First-principles data

- Cd4S3Se (space group Amm2, no. 38): HSE06 calculated minimum direct band gap 1.794 eV